Computed values

Within DFT (r2SCAN), the (111) surface plane of YNi4Cu8 (I4/mmm) (no spin) is found to have a surface energy of 1.79 J/m2.
Within DFT (r2SCAN), the (310) surface plane of MgCr2Se4 (Fd-3m) (remark: may be polar) is found to have a surface energy of 0.74 J/m2.
Within DFT (r2SCAN), the (101) surface plane of Sr4ZrN4 (P-1) is found to have a surface energy of 0.88 J/m2.
The (107) surface of W3Mo4 (I4/mmm) was studied in DFT (r2SCAN), where its surface energy equals 3.25 J/m2.
The (101) surface plane of SrCoGa4 (Pmma) (no spin) was studied in DFT (PBEsol), where its surface energy equals 1.17 J/m2.
Within DFT (r2SCAN), the (110) surface plane of ordered Mg0.25Cd0.25Zn0.5S (Pc) is found to have a surface energy of 0.48 J/m2.
Within DFT (r2SCAN), the (221) surface plane of V6CoNi (Pm-3) (no spin) is found to have a surface energy of 3.21 J/m2.
Within DFT (r2SCAN), the (331) surface plane of hafnium nickel stannide half-Heusler (no spin) (remark: may be polar) is found to have a surface energy of 2.17 J/m2.